DFT results

Task: estimate the DFT-r2SCAN result for a K atom occupying a Si lattice site (K_Si) in orthorhombic TiSi₂ (titanium disilicide) in Cmcm (lowest-energy inequivalent site).
Answer: QTAIM atomic charge q(K) 0.43 e, local magnetic moment on K 0 μB, relaxation volume 17.8 Å3, d_min(K-Ti) 2.72 Å and d_min(K-Si) 2.78 Å